crystal	space group	functional	average net Bader charge per Ba atom [e]	average net Bader charge per Sr atom [e]	average net Bader charge per Mg atom [e]	average net Bader charge per P atom [e]
orthorhombic BaSrMgP2	Cmc21	r2SCAN+rVV10	1.26	1.43	1.57	-2.13